MoB2O6 [Cm]
functional: r²SCAN
density: 2.99 g/cm³
cohesive energy: 6.17 eV/atom